Simulation summary

Formula	Space group	System	Theory	Remark	Result
vanadium aluminum carbide	P63/mmc	Cl bound to the C vacancy	r²SCAN	not checked against measurements	log₁₀ cv for 50% Cl trapping at 100 °C (cv in vacancies per host atom) -28.8; log₁₀ cv for 50% Cl trapping at 400 °C (cv in vacancies per host atom) -16.1; log₁₀ cv for 50% Cl trapping at 800 °C (cv in vacancies per host atom) -10.2
monoclinic HfO2(-111) hydroxylated to 2.3 bridged and 2.3 terminal OH groups/nm²	-	C atom (bonded to O and 2 C; one of 2 alike) of intact adsorbed 2,2,6,6-tetramethyl-3,5-heptanedione (enol), coverage 0.57 × 10¹⁴ cm⁻²	r2SCAN ΔSCF on r2SCAN+rVV10 geometries	its lab check passed, but had no case like this; at best metastable, as a reacted form is lower; less sure, as electrons probably drifted into a level that the hole pulls down	binding energy Eb of the carbon 1s level with respect to the vacuum level of the surface without adsorbates (calibrated to one measured line) 292.46 eV
the intermediate in the aqueous cleavage of the Ge-O bond of Ge(GeH3)3-OGeH3 (a cluster model of germanium's native oxide) by H3PO4	-	3 further explicit waters, etchant at 1 mol/L, associative path; at this point: adduct	ωB97M-V/SMD//B3LYP-D4	-	WBI(Ge–O_leaving) 0.19; IAO charge on the central Ge atom 0.39 e; IAO partial charge of the leaving oxygen atom -0.83 e
a-In2O3	-	In atom (neighbours O at 2.12, 2.18, 2.29, 2.31 and 2.63 Å; H at 1.72 Å; nearest metal In at 3.38 Å; 1.72 Å from the defect) at interstitial H (charge -1; as H on metal; nearest metals In at 1.7 Å, In at 3.1 Å, In at 3.1 Å, In at 3.2 Å and In at 3.5 Å)	r2SCAN ΔSCF	not checked against measurements; a learned potential made the glass; usually not the lowest form at this charge; includes a lasting rearrangement of the glass; without the cell's charged background, about 0.2 eV higher per unit of positive charge	In 3d binding energy relative to the average for indium in the defect-free film -0.01 eV
amorphous oxide of In and Ga in the atomic ratio 3:1	-	In atom (bonded to 6 O; 3.34 Å from the defect) at interstitial H (charge -1; as a hydroxyl; nearest metals In at 2.5 Å, In at 2.6 Å, In at 2.8 Å, In at 3.0 Å and In at 3.3 Å)	HSE06 on r2SCAN geometries	such values missed their lab check, which had only other elements; a learned potential made the glass; it may ionize in a larger cell; metals trap two of the electrons, and in HSE06 such forms are almost never as stable as charge +1	¹¹⁵In quadrupole coupling C_Q (eQV_zz/h) 122 MHz
GaAlAs2:C (P-4m2, [C] = 6.8×10²⁰ cm⁻³, 6.25% of Ga sites)	-	ordered alloy, periodic dopants in charge state q = 0, undoped lattice parameters from r2SCAN, w/o SOC	TASK on r2SCAN geometries	not checked against measurements	computed VBM-referenced mean energy of the in-gap impurity band (IB) for majority spin 1.28 eV; computed bottom of the majority-spin impurity band in the band gap, measured from the valence band maximum 0.82 eV; computed majority-spin in-gap impurity band maximum above the valence band edge 1.41 eV; majority-spin in-gap impurity band (IB) filling factor 88 %; fraction of the majority-spin in-gap impurity band localized on C 22 %; degree of localisation of the majority-spin in-gap impurity band on the atoms neighbouring C 39 %
O vacancy near the interface of SiO2 on strain-relaxed Si0.25Ge0.75(001)	-	within a-SiO2, 3.1 Å beyond interface 1, first shell of 2 Si	HISS	one site in one model; shallow levels aren't counted	defect charge q stable over the whole Si0.25Ge0.75 bandgap 0.00 e
H_i in a-Ga2O3	-	model 3 (180 atoms/cell), Fermi level at EC, reservoir ½H2	HSE06 (relaxed in HSE06)	a learned potential made the glass; the activation energy is too high, to judge by measurements	combined formation (lowest) and long-range migration energy, E_f + Eb, in the +1 charge state 0.87 eV
α-cristobalite SiO2(101) surface with 4.9 single silanol groups per nm²	-	band of the Si-O stretch of OH bonded to Si (mixed with the motion of the slab's own bonds; the higher in wavenumber of 2 such; 2 modes per cell) at the reacting site after the step O-Ru(C5H5)* + HCOOH → O-Ru(O2CH)* + CpH (earlier: RuCp2 binds at O-H and loses Cp as CpH), slab model with a cell area of 1.6 nm²	rev-vdW-DF2	such values missed their lab check in r2SCAN+rVV10; the product may have lower forms	ω_harm (intensity-weighted mean) 951 cm-1
copper dialuminide	I4/mcm	freestanding 1.12 nm thick membrane with (101) surface orientation, made, atomic layers: 18, termination: Al on Cu (both surfaces), as-cut outer layer spacing: 0.34 Å, adsorbate: N (ordered, top surface, 4.3 atoms/nm²), temperature: 300 K, current direction: [1-1-1], projection: atomic spheres	r²SCAN	partly reconstructed from the ideal cut	fraction of the ballistic conductance carried by layer 6 from the top (Al) 2.9 %; fraction of the ballistic conductance carried by layer 7 from the top (Al) 3.1 %; fraction of the ballistic conductance carried by layer 8 from the top (Cu) 9.3 %; fraction of the ballistic conductance carried by layer 9 from the top (Al) 3.9 %; fraction of the ballistic conductance carried by layer 10 from the top (Al) 4.0 %; fraction of the ballistic conductance carried by layer 11 from the top (Cu) 10.0 %
dimerized Si(100) slab (2×1 reconstruction, one terminal H per dimer atom)	-	band of the bend of CH bonded to two C and Ru (mixed with the C-C stretch of CH bonded to two C and Ru; wag of CH2 bonded to two C; the highest in wavenumber of 5 such; one mode per cell) at the reacting site after the step Si-H* + Ru(EtCp)(dmpd) → Si-Ru(EtCp)* + Hdmpd (dmpd = 2,4-dimethylpentadienyl), slab model with a cell area of 1.2 nm²	r2SCAN+rVV10	the product may have lower forms	portion of the band attributable to the stated motion 34 %
rutile GeO2 (P42/mnm) with Ta on 4.17% of the Ge sites (1.5×10²¹ cm⁻³)	-	periodic array of neutral dopants, at the undoped r2SCAN lattice, no spin-orbit coupling	TASK on r2SCAN geometries	not checked against measurements	computed mean energy of the majority-spin Ta d level in the gap above the valence band edge 3.42 eV; computed bottom of the majority-spin tantalum d band inside the band gap above the valence-band edge 3.41 eV; computed highest energy of the majority-spin Ta d-like gap state above the top of the valence band 3.44 eV; occupancy of the majority-spin in-gap Ta d level 100 %; Ta-projected weight of the spin-majority Ta d gap state 77 %
free-standing wz-ZnO(10-10) (bulk space group P6_3mc, thickness of 6 cation layers)	-	2×1 cell, bare, doped with 2 N for O and 1 O vacancy per 34 Å² cell, dopants in the middle layers	one-shot HSE06 on r2SCAN+rVV10 orbitals and geometries	not checked against measurements; unsure, as the film's gap is nearly or fully closed in r2SCAN+rVV10	solution energy with NH3 consumed and H2O released 2.838 eV per N
chd* → cyclo[CH2CHCHCHCHCH]* + H* on Ru(0001) with 7.9 CO nm⁻² preadsorbed	-	1.02 nm² cell, chd: 1,3-cyclohexadiene	harmonic transition-state theory on optB88-vdW//rev-vdW-DF2	the same calculation in rev-vdW-DF2 missed its lab check on clean surfaces' barriers; may be too fast, as any rise to the separated fragments isn't counted	log10 of the forward rate coefficient in s⁻¹ at 200 °C 13.0; log10 of the forward rate coefficient in s⁻¹ at 300 °C 13.1; log10 of the forward rate coefficient in s⁻¹ at 400 °C 13.1
ZnTe (space group F-43m) doped with 2.8×10²⁰ cm⁻³ N occupying 1.56% of the Te sublattice	-	periodic dopants (q = 0), undoped r2SCAN+rVV10 cell	r²SCAN	not checked against measurements	⟨Δa/a⟩ expected on full cell relaxation -0.429 %; dopant lattice expansion coefficient β = (Δa/a)/N -15.42 Å³; computed band gap change due to dopant-induced lattice strain alone 0.066 eV
bare RuAl(110)	-	ordered monolayer of the phosphonic acid C11H23O3P (R-PO(OH)2 → RPO3H* + ½ H2, R = undec-10-enyl), 3.99 molecules per nm², 1 per cell	optB88-vdW on rev-vdW-DF2 geometries	this kind of calculation missed its lab check; r2SCAN+rVV10's magnetism here may be an artefact; such changes were mostly too negative; noisy by about 0.05 eV	work function shift ΔΦ on coating -0.79 eV
reaction Al(Me-amd)Cl2* → AlCl2* + Me-amd* on Al-terminated NiAl(100)	-	Me-amd: N,N'-dimethylacetamidinate	rev-vdW-DF2	this method missed its lab check	activation energy (Ea) relative to the adsorbed reactant state 0.73 eV; transition-state energy referenced to the vapour-phase reactant -2.77 eV
non-polar orthorhombic (Pbcn) HfO2 with Y on 6.25% of the cation sites and V on 6.25% of the cation sites	-	stress-free, one quasi-random Hf28Y2V2O64 cell	GGA-PBEsol	not checked against measurements	computed band gap Eg (counting any defect levels) 2.27 eV
CH3C(C)CH3* → CH3C(C)CH2* + H* over the clean Al-terminated D023-ZrAl3(110) surface	-	-	harmonic transition-state theory on r2SCAN+rVV10//rev-vdW-DF2	the same calculation in rev-vdW-DF2 missed its lab check on barriers	log10 of the forward rate coefficient in s⁻¹ at 200 °C -0.6; log10 of the forward rate coefficient in s⁻¹ at 300 °C 1.7; log10 of the forward rate coefficient in s⁻¹ at 400 °C 3.4; lg(k_rev/s⁻¹) at 300 °C, site-normalised, unit coverages 3.2
O atom in an interstitial position near the boundary between monoclinic HfO2(001) and amorphous SiO2	-	2.1 Å into the monoclinic HfO2 from interface 1, bonded to 1 O at charge +2, bonded to 1 Hf + 2 Si at charge -2	TASK	one site in one model; includes a wider rearrangement of the stack; the defect moves or rebonds away from this site; not converged with the cell's size; its depth differs with its charge; the same calculation in HSE06 missed its lab check	(+2/0) charge transition level above the VBM of monoclinic HfO2 1.70 eV
the reaction iPr-dad* → CH3CH(CH3)NCHCH* + CH3CH(CH3)N* on Ni/Si-terminated NiSi(010) (axes b < a < c)	-	iPr-dad: 1,4-diisopropyl-1,4-diazabutadiene	RPBE//rev-vdW-DF2	not checked against measurements; may include a sideways shift of the top layer, which this method favours	reaction energy with each species adsorbed separately -0.94 eV
amorphous 1:1:2 indium-gallium-zinc oxide	-	O atom (bonded to 1 In, 1 Ga and 2 Zn; 3.17 Å from the defect) at an O vacancy holding one H (charge -1; as H on metal; the missing O was bonded to 2 In and 2 Zn; nearest metals Zn at 1.9 Å, In at 2.1 Å, Zn at 2.7 Å, In at 3.0 Å and Ga at 3.2 Å)	r²SCAN	not checked against measurements; a learned potential made the glass; metals trap two of the electrons, and in HSE06 such forms are almost never as stable as charge +1; without the cell's charged background, about 0.2 eV higher per unit of positive charge; with the core hole its sign may differ	O 1s BE shift (initial state only) vs. mean O BE of the defect-free film 0.23 eV; initial-state O 1s core-level shift (CLS) from the same atom's binding energy in the pristine structure -0.24 eV
pristine (10-10) face of AlN	-	ordered monolayer of the amine C10H6F17N (R-NH2 → RNH2*, R = 1H,1H,2H,2H-perfluorodecyl), packing density 2.59 molecules/nm², 2 per supercell	r2SCAN+rVV10 on rev-vdW-DF2 geometries	not checked against measurements; protons moved, so the layer isn't quite the equation's product	energy of reaction per attached molecule starting from the unfunctionalised substrate and the gas (negative if downhill) -3.64 eV
diamond (carbon)	-	substitutional Na dopant (Na_C), charge 0, spin 3/2, about Td symmetry, nucleus: C with 3 C at 1.48 Å and 1 Na at 1.90 Å, with the most spin, mean of 4 alike	PBEsol on HSE06 geometries	-	isotropic ¹³C hyperfine coupling constant 17.5 MHz; dipolar part of the ¹³C hyperfine interaction, (A∥ − A_iso)/2 19.6 MHz; spin density integrated over the atom's Voronoi cell 0.472 electrons